DFT results

| Compound | Symmetry | Method | Energy of mixing from K2Ag2ZrS4 and K2Au2ZrS4 in the C222 structure [meV/atom] |
|---|---|---|---|
| AgAuK$_{2}$S$_{4}$Zr | C222, #21 | PET-OMat-S (machine-learned potential) | 1.354 |